Computed values

PET-OMAD-S (machine-learned potential) predicts that Ta substituting for Ti in Ti2WAl9 (P4/mmm) (1 in 4) has a substitution energy of 0.89 eV.